At the r2SCAN+rVV10 level, a gain peak (mostly the O-H stretch of OH bonded to Si) in the infrared difference spectrum (after less before, reacting groups only, field normal to the surface, 20 cm-1 line width) of the step Mo(CO)6 → Mo(CO)5* + CO on α-cristobalite SiO2(101) surface with 4.9 single silanol groups per nm² (1.6 nm² surface cell) (remark: such values missed their lab check in r2SCAN+rVV10; the product may have lower forms) shows a harmonic frequency of 3847 cm^-1.